Simulation summary

PBEsol gives trigonal Zn6SeTe5 [P3m1] (-1% uniaxial deformation along [1-100]) a cell length a of 4.207 Å, a lattice parameter c of 20.92 Å, a crystal density of 5.704 g/cm³, an average nearest-neighbor distance of 2.572 Å, a min. Te–1NN distance of 2.603 Å and a longest Te bond length in the first coordination shell of 2.638 Å. PBEsol gives tetragonal In4Ga3AlN8 [P-4] ((001) plane strained biaxially by +3%) an out-of-plane strain normal to (001) of -3.947 %. Experiment gives NiF2 (P42/mnm) a band gap of 9.0 eV. HSE06 gives rutile-type nickelous fluoride a theoretical bandgap of 5.99 eV. r2SCAN gives WGeSi [I4mm] a theoretical bandgap of 0.00 eV.